First-principles data

Crystal  Space group  Functional  Interband contribution to ε_2 at 0.5 eV  Interband contribution to ε_2 at 0.75 eV  Interband contribution to ε_2 at 1 eV  Interband contribution to ε_2 at 1.25 eV  Interband contribution to ε_2 at 1.5 eV  Interband contribution to ε_2 at 2 eV
Y7Ir2Te2  Imm2, orthorhombic  r²SCAN  45  32  31  26  16  12